Crystal, Symmetry, Method, Remark, Electron effective mass [m_e]
MgZn2Cd3Se3Te3, "Cm, no. 8", DFT-PBEsol, doubtful: the gap is so narrow that the bands may be inverted, 0.07